DFT results

## La2CrSbO7 (space group Imma)
r2SCAN+U shifted to the HSE06 gap results
refractive index in the long-wavelength limit: 2.02
high-frequency dielectric constant: 4.08
index of refraction n for 589 nm light: 2.06
birefringence Δn at long wavelengths: 0.038
Δn at 589 nm: 0.044
reciprocal dispersive power: 36

## Cs3Sc3TiS8 (space group R-3m)
r2SCAN+rVV10 shifted to the HSE06 gap results
refractive index in the long-wavelength limit: 2.41
high-frequency dielectric constant: 5.79
index of refraction n for 589 nm light: 2.85
birefringence Δn at long wavelengths: 0.196
Δn at 589 nm: 0.558
threshold energy for direct absorption of 1 per micrometer: 2.08 eV

## RaPb(SO4)2 (space group Pmc21)
r2SCAN shifted to the HSE06 gap results
refractive index in the long-wavelength limit: 1.78
high-frequency dielectric constant: 3.16
index of refraction n for 589 nm light: 1.80
birefringence Δn at long wavelengths: 0.012
Δn at 589 nm: 0.012
reciprocal dispersive power: 53

## Na3Cd2PaS6 (space group C2/m)
r2SCAN shifted to the HSE06 gap results
refractive index in the long-wavelength limit: 2.30
high-frequency dielectric constant: 5.28
index of refraction n for 589 nm light: 2.43
birefringence Δn at long wavelengths: 0.114
Δn at 589 nm: 0.155
reciprocal dispersive power: 12

## NaFeNbSe3 (space group P21/m)
r2SCAN shifted to the HSE06 gap results
refractive index in the long-wavelength limit: 3.50
high-frequency dielectric constant: 12.2
index of refraction n for 589 nm light: 3.15
birefringence Δn at long wavelengths: 1.122
Δn at 589 nm: 0.349
threshold energy for direct absorption of 1 per micrometer: 1.13 eV

## CsHoHgTe3 (space group Cmcm)
r2SCAN+rVV10 shifted to the HSE06 gap results
refractive index in the long-wavelength limit: 2.68
high-frequency dielectric constant: 7.19
index of refraction n for 589 nm light: 3.06
birefringence Δn at long wavelengths: 0.274
Δn at 589 nm: 0.375
threshold energy for direct absorption of 1 per micrometer: 1.86 eV

## AuF2 (space group Cmce)
r2SCAN+rVV10 shifted to the HSE06 gap results
refractive index in the long-wavelength limit: 2.32
high-frequency dielectric constant: 5.37
index of refraction n for 589 nm light: 2.90
birefringence Δn at long wavelengths: 0.918
Δn at 589 nm: 1.698
threshold energy for direct absorption of 1 per micrometer: 2.50 eV

## NaPbP3O9 (space group P-1)
r2SCAN shifted to the HSE06 gap results
refractive index in the long-wavelength limit: 1.69
high-frequency dielectric constant: 2.85
index of refraction n for 589 nm light: 1.71
birefringence Δn at long wavelengths: 0.037
Δn at 589 nm: 0.039
reciprocal dispersive power: 51

## NaLiNH (space group Pnma)
r2SCAN shifted to the HSE06 gap results
refractive index in the long-wavelength limit: 1.86
high-frequency dielectric constant: 3.44
index of refraction n for 589 nm light: 2.01
birefringence Δn at long wavelengths: 0.235
Δn at 589 nm: 0.357
threshold energy for direct absorption of 1 per micrometer: 2.25 eV

## NiPSe3 (space group C2/m)
r2SCAN+rVV10 shifted to the HSE06 gap results
refractive index in the long-wavelength limit: 2.96
high-frequency dielectric constant: 8.75
index of refraction n for 589 nm light: 3.43
birefringence Δn at long wavelengths: 0.665
Δn at 589 nm: 1.040
threshold energy for direct absorption of 1 per micrometer: 2.44 eV

## Li3RuO4 (space group P2/c)
r2SCAN shifted to the HSE06 gap results
refractive index in the long-wavelength limit: 2.30
high-frequency dielectric constant: 5.27
index of refraction n for 589 nm light: 2.47
birefringence Δn at long wavelengths: 0.145
Δn at 589 nm: 0.194
reciprocal dispersive power: 6.9

## PbBAsO5 (space group P31)
r2SCAN shifted to the HSE06 gap results
refractive index in the long-wavelength limit: 1.90
high-frequency dielectric constant: 3.61
index of refraction n for 589 nm light: 1.93
birefringence Δn at long wavelengths: 0.037
Δn at 589 nm: 0.039
reciprocal dispersive power: 37

## Ra2AcOsO6 (space group Fm-3m)
r2SCAN shifted to the HSE06 gap results
refractive index in the long-wavelength limit: 2.17
high-frequency dielectric constant: 4.72
index of refraction n for 589 nm light: 2.29
threshold energy for direct absorption of 1 per micrometer: 2.85 eV
calculated energy difference ΔE (absorption onset minus band gap): 0.72 eV
threshold energy for direct absorption of 10 per micrometer: 2.93 eV

## Sr5Al2Sb6 (space group Pnma)
r2SCAN+rVV10 shifted to the HSE06 gap results
refractive index in the long-wavelength limit: 3.27
high-frequency dielectric constant: 10.7
index of refraction n for 589 nm light: 4.18
birefringence Δn at long wavelengths: 0.495
Δn at 589 nm: 0.763
threshold energy for direct absorption of 1 per micrometer: 1.58 eV

## CsNa2Ca2F7 (space group I4/mmm)
r2SCAN shifted to the HSE06 gap results
refractive index in the long-wavelength limit: 1.43
high-frequency dielectric constant: 2.04
index of refraction n for 589 nm light: 1.43
birefringence Δn at long wavelengths: 0.002
Δn at 589 nm: 0.002
reciprocal dispersive power: 93

## C14H15IO4S (space group P-1)
r2SCAN+rVV10 shifted to the HSE06 gap results
refractive index in the long-wavelength limit: 1.77
high-frequency dielectric constant: 3.15
index of refraction n for 589 nm light: 1.82
birefringence Δn at long wavelengths: 0.287
Δn at 589 nm: 0.331
reciprocal dispersive power: 25

## KZnSb (space group P-6m2)
r2SCAN+rVV10 shifted to the HSE06 gap results
refractive index in the long-wavelength limit: 2.95
high-frequency dielectric constant: 8.73
index of refraction n for 589 nm light: 3.32
birefringence Δn at long wavelengths: 1.074
Δn at 589 nm: 1.376
threshold energy for direct absorption of 1 per micrometer: 1.42 eV

## Cs2TlYBr6 (space group P21/c)
r2SCAN+rVV10 shifted to the HSE06 gap results
refractive index in the long-wavelength limit: 1.82
high-frequency dielectric constant: 3.32
index of refraction n for 589 nm light: 1.87
birefringence Δn at long wavelengths: 0.018
Δn at 589 nm: 0.020
reciprocal dispersive power: 24

## AgGaSe2 (space group P-4m2)
r2SCAN+rVV10 shifted to the HSE06 gap results
refractive index in the long-wavelength limit: 2.74
high-frequency dielectric constant: 7.53
index of refraction n for 589 nm light: 2.89
birefringence Δn at long wavelengths: 0.062
Δn at 589 nm: 0.390
threshold energy for direct absorption of 1 per micrometer: 0.97 eV
experiment: AgGaSe2 (I-42d): electronic permittivity = 6.8 (298 K), size of the birefringence = 0.033 (at 10600 nm); AgGaSe2 (chalcopyrite, I-42d): refractive index = 2.57

## CsHgAsSe3 (space group P21/c)
r2SCAN+rVV10 shifted to the HSE06 gap results
refractive index in the long-wavelength limit: 2.53
high-frequency dielectric constant: 6.40
index of refraction n for 589 nm light: 2.84
birefringence Δn at long wavelengths: 0.217
Δn at 589 nm: 0.251
threshold energy for direct absorption of 1 per micrometer: 2.41 eV

## C28H32N6 (space group P-1)
r2SCAN+rVV10 shifted to the HSE06 gap results
refractive index in the long-wavelength limit: 1.71
high-frequency dielectric constant: 2.92
index of refraction n for 589 nm light: 1.74
birefringence Δn at long wavelengths: 0.139
Δn at 589 nm: 0.153
reciprocal dispersive power: 31

## Na5AgF6 (space group C2/m)
r2SCAN shifted to the HSE06 gap results
refractive index in the long-wavelength limit: 1.42
high-frequency dielectric constant: 2.01
index of refraction n for 589 nm light: 1.42
birefringence Δn at long wavelengths: 0.000
Δn at 589 nm: 0.000
reciprocal dispersive power: 72

## Rb5ErMo4O16 (space group P2/c)
r2SCAN shifted to the HSE06 gap results
refractive index in the long-wavelength limit: 1.81
high-frequency dielectric constant: 3.29
index of refraction n for 589 nm light: 1.85
birefringence Δn at long wavelengths: 0.019
Δn at 589 nm: 0.021
reciprocal dispersive power: 34

## K2PbGeBr6 (space group R3)
r2SCAN shifted to the HSE06 gap+SOC results
refractive index in the long-wavelength limit: 2.18
high-frequency dielectric constant: 4.77
index of refraction n for 589 nm light: 2.47
birefringence Δn at long wavelengths: 0.023
Δn at 589 nm: 0.053
threshold energy for direct absorption of 1 per micrometer: 1.77 eV